Computed values

1. MnLi4O3 [Imm2]: r2SCAN average volume per atom 9.6 Å^3/atom
2. Ba3SeF4 [R-3m]: r2SCANh calculated direct gap E_g^dir 4.13 eV, ρ 4.95 g/cm^3, formation energy with respect to competing phases 24 meV/atom
3. Ru3NaP3 [I4/mmm]: r2SCAN+rVV10 average volume per atom 15.9 Å^3/atom
4. IrMo2B2 [Pnnm]: PBE E_form -0.42 eV per atom
5. Mn2LaNF4 [I41/a]: r2SCAN+U ρ 4.94 g/cm^3, formation energy with respect to competing phases 250 meV/atom
6. B11C58N11 [Pm]: r2SCAN+rVV10 total magnetic moment per atom 0.00 μB/atom
7. PdIBr [Pc]: HSE06 calculated direct gap E_g^dir 1.58 eV
8. WCsOF5 [Imm2]: r2SCAN+rVV10 total magnetic moment per atom 0.00 μB/atom